Computed values

a-SiO2 (4.1 OH/nm²), reaction [C2H5O]* + MoO2Cl2 → Cl* + [C2H5O]MoO2Cl at a full inhibitor layer of ethanol (bound by EtOH + OH* → C2H5O* + H2O; 3.4 per nm²), less one molecule per cell,, in-plane cell area 1.45 nm² | r2SCAN+rVV10 (remark: not checked against measurements; one patch of a glass that a learned potential made; the slab has a lower form) | saddle-point energy relative to the isolated reactants: 0.49 eV | activation energy from the adsorbed state: 1.21 eV | reaction energy from the separated reactants to the adsorbed products: 0.02 eV | reaction energy from the separated reactants to the separated products: 0.46 eV